Task: estimate the MACE-MPA-0+D3(BJ) (machine-learned potential) result for LiNaO6Ta2 (R3).
Answer: C44 78.30 GPa, highest Gamma-point phonon wavenumber of the calculated cell 931.9 cm^-1, νH 0.238, longitudinal acoustic velocity (polycrystalline average) 5.688 km s⁻¹, transverse sound velocity vt of the polycrystalline aggregate 3.336 km s⁻¹ and elastic Debye temperature θD 489.2 K

Task: estimate the MACE-MPA-0 (machine-learned potential) result for AuCoHf2Sn2 (R3m).
Answer: C44 58.26 GPa

Task: estimate the SevenNet-l3i5 (machine-learned potential) result for AlGaO6Sc2 (R3).
Answer: C44 75.90 GPa, highest Gamma-point phonon wavenumber of the calculated cell 654.3 cm^-1 and E_mix (ref. GaAl3O6 and GaSc3O6, both R3) 19.45 meV atom⁻¹

Q: What does PBE give for Ca2O8Pt3 (R-3m)?
A: The C44 is 29.13 GPa, the νH is 0.337, the longitudinal acoustic velocity (polycrystalline average) is 4.894 km s⁻¹, the transverse sound velocity vt of the polycrystalline aggregate is 2.429 km s⁻¹ and the elastic Debye temperature θD is 338.9 K.